Simulation summary

crystal, symmetry, theory, result
TaTeSe, "C2/m, no. 12", r2SCAN+D4, magnetic moment per atom 0.00 μB per atom
SrCa2CuZn2Si3, "Cmcm, no. 63", DFT (LDA), enthalpy of formation -0.47 eV atom⁻¹